[r2SCAN+rVV10] ordered Cs0.5K1.5CuAs (Pm): electron mass (along b) = 0.23 m_e, electron mass (at 9° from a) = 0.56 m_e, electron mass (at 9° from the normal to the ab plane) = 0.61 m_e
[r2SCAN] ScZrAuIn (P4mm): elastic constant (C11) = 131 GPa, elastic constant (C12) = 74.1 GPa, elastic constant (C13) = 91.5 GPa, elastic constant (C33) = 138 GPa, elastic constant (C44) = 62.8 GPa, elastic constant (C66) = 42.6 GPa
[r2SCAN+rVV10] ClS4U (P-1): sizes of spin moments (with spin-orbit coupling, U) = 1.11 μB
[HSE06] O8RbS2U (P6_3/mmc): calculated least direct gap = 3.43 eV
[r2SCAN+U] Ca2CoNpO6 (P2_1/c): net moment = 0.40 μB per atom
[r2SCAN] Cd4Pt (Im-3m): states at the Fermi level per eV per atom of its element (Pt 5d) = 0.070, states at the Fermi level per eV per atom of its element (Cd 4d) = 0.001
[r2SCAN] ScTi2Se4 (C2/m): largest spin moment within a sphere = 0.99 μB
[r2SCAN] Rh6SiSn3Sr (P-6m2): volume = 17.4 Å³ per atom